Computed values

DFT (r2SCAN) predicts that the (01-11) surface of yttrium oxyselenide (space group P-3m1, trigonal) has a surface energy of 0.70 J/m². DFT (r2SCAN) gives the (331) surface of D03 triiron silicide a surface energy of 2.30 J/m². DFT (r2SCAN) predicts that the (10-14) surface of calcite-type scandium borate has a surface energy of 0.96 J/m². DFT (r2SCAN) predicts that the (110) surface of Sr5Cr3F19 (space group P1) (remark: may be polar) has a surface energy of 0.64 J/m². DFT (r2SCAN) predicts that the (10-13) surface of Ba2 C3 Mg1 O9 (space group P31c, trigonal) (remark: perhaps lowered by a distortion) has a surface energy of 0.73 J/m². r2SCAN+rVV10 gives the (100) surface of germanium ditelluride (space group I-42d, tetragonal) a surface energy of 0.39 J/m². r2SCAN+U predicts that the (11-26) surface of F6 Fe1 Tl1 (space group R-3, rhombohedral) has a surface energy of 0.58 J/m². DFT (r2SCAN) predicts that the (10-12) surface of Ga1 N1 Ti1 V1 (space group P-3m1, trigonal) has a surface energy of 2.09 J/m². DFT (r2SCAN) gives the (201) surface of Si2 Th2 Y1 (space group P4/mbm, tetragonal) a surface energy of 1.33 J/m². DFT (r2SCAN) predicts that the (112) surface of In1 S3 Sc1 (space group I41/amd, tetragonal) has a surface energy of 0.50 J/m². r2SCAN+rVV10 predicts that the (11-1) surface of SbB3O6 (space group C2) has a surface energy of 0.87 J/m². DFT (r2SCAN) gives the (123) surface of Fe1 Mo5 Ta6 (space group Immm, orthorhombic) a surface energy of 2.85 J/m². DFT (r2SCAN) gives the (100) surface of V2MnSi6 (space group C222) a surface energy of 2.02 J/m². DFT (r2SCAN) gives the (210) surface of Al2 Nb3 (space group P4/mbm, tetragonal) a surface energy of 2.47 J/m². DFT (r2SCAN) predicts that the (111) surface of D03 TaW3 has a surface energy of 3.81 J/m². DFT (r2SCAN) gives the (221) surface of Ge1 Ta1 (space group P213, cubic) a surface energy of 2.09 J/m². DFT (r2SCAN) gives the (001) surface of Y2MnCrO6 (space group P21/c) a surface energy of 1.44 J/m². DFT (r2SCAN) gives the (100) surface of PZT 75/25 (space group Pm, monoclinic) (remark: may be polar) a surface energy of 1.06 J/m². DFT (r2SCAN) gives the (10-12) surface of Ti10Sn3Sb3 (space group P-62m) a surface energy of 1.18 J/m². DFT (r2SCAN) gives the (211) surface of α-potassium alanate (remark: perhaps lowered by a distortion) a surface energy of 0.16 J/m². DFT (r2SCAN) predicts that the (0001) surface of B6 Hf1 Ta2 (space group P6/mmm, hexagonal) has a surface energy of 3.02 J/m². r2SCAN+rVV10 predicts that the (201) surface of In1 Sb3 Se6 (space group P21/m, monoclinic) has a surface energy of 0.27 J/m². r2SCAN+rVV10 predicts that the (01-13) surface of Hg3 S1 Te2 (space group P3m1, trigonal) has a surface energy of 0.27 J/m². r2SCAN+rVV10 gives the (001) surface of Ba2 Se3 Zn1 (space group Pnma, orthorhombic) a surface energy of 0.56 J/m².